DD-PBE0 on r2SCAN geometries run on extra Y atom in amorphous SiO₂ with one OH group per six Si, charge state q = +2, electron chemical potential at midgap, average over the cells' most stable sites (remark: not checked against measurements; the glass is a bond-switching model) finished: incorporation energy relative to an isolated Y atom = -6.00 eV
r2SCAN+rVV10 run on O₂ adsorbed on fluorinated α-Al₂O₃(0001) with 5.1 terminal F and 5.1 bridging F per nm², molecular adsorbate, areal density 0.73 nm⁻² finished: slab deformation energy = 0.02 eV, energy cost of distorting the adsorbate from its free geometry to its adsorbed geometry = 0.00 eV, interaction energy (E_int) of the distorted fragments, adsorbate and surface = -0.22 eV, non-local dispersion part of the adsorption energy = -0.11 eV, ΔE_ZPE on adsorption = 0.03 eV, maximum harmonic frequency of the adsorbate = 1633 cm^-1